First-principles data

compound	space group	system	method	mean lattice thermal conductivity at 300 K [W/(m K)]	lattice thermal conductivity across the c axis at 300 K [W/(m K)]	lattice thermal conductivity along the c axis at 300 K [W/(m K)]	mean lattice thermal conductivity at 300 K with a single isotope of each element [W/(m K)]
rock-salt SrS	Fm-3m	+2.4% strain applied along the [111] axis	PET-OMAD-S (machine-learned potential)	9.715	9.741	9.664	9.773